Simulation summary

When InGa2AsSb2 [Cm] is calculated with DFT-PBEsol, the bulk modulus is 54 GPa. When monoclinic intermetallic Li6LaCeBi4 [C2/m] is calculated with MACE-MPA-0 (machine-learned potential), the bulk modulus is 39 GPa.